Computed values

Q: What does r2SCAN+rVV10 give for Ta/Cu(100) (single adatom, 1.5% biaxial compression) (remark: functionals disagree on its spin)?
A: The closest Cu separation at the energetically most favourable adsorption site is 2.45 angstrom, the height above the topmost atom of the clean surface at the most stable adsorption site is 1.69 angstrom, the net Bader charge at the lowest-energy adsorption site is 0.67 e and the absolute value of the Hirshfeld-projected spin moment on the adatom, most stable site is 1.27 Bohr magnetons.